Calculated properties

B2NP (R3m) was studied in DFT (LDA), where its formation energy per atom equals -0.45 eV/atom.